Computed values

## BSi2As (space group I-42d), under biaxial strain of -0.75% in the (001) plane
HSE06 results
relative change in the (001) interplanar spacing: 0.479 %

## Fr2RhF5 (space group P4/mmm), under biaxial strain of -3% in the (001) plane
r2SCAN results
relative change in the (001) interplanar spacing: 0.931 %